Computed values

Formula & Space group & System & Functional & Remark & Result \\
\hline
dimerized Si(100) (2×1) with a monolayer of H, one on each dimer atom & - & Mo atom (bonded to O and 4 Cl) of intact adsorbed MoOCl4, areal coverage of 0.85 per square nanometer & r2SCAN on r2SCAN+rVV10 geometries & partly dissociated, with a bond stretched by over 18%; at best metastable, as a reacted form is lower; a bond of the surface opens & Bader charge on Mo in the ground state 1.91 e; ground-state μ_spin(Mo) 1.60 μ_B \\
uncovered (110) face of molybdenum & - & surface Mo atom (bonded to 10 Mo, and to C of the adsorbate; 0.1 Å above the adsorbate-free surface's top heavy atom) beside intact adsorbed CF3, areal coverage of 0.89 per square nanometer & r2SCAN on r2SCAN+rVV10 geometries & - & Bader charge on Mo in the ground state 0.21 e; q_Bader(Mo) with the core hole (hole charge included) -0.25 e \\
molybdenum disilicide & No. 180 & C40 type & r²SCAN & - & QTAIM atomic charge of Mo surrounded by 10 Si 0.14 e; Bader charge of Si on the site with 5 Si and 5 Mo neighbors -0.07 e \\